DFT results

With DFT-PBEsol, we obtain for lead incorporated on the gallium sublattice in MgLaPd2Ga (I-4m2, tetragonal) (1 of 5 replaced) a substitution energy of 0.62 eV.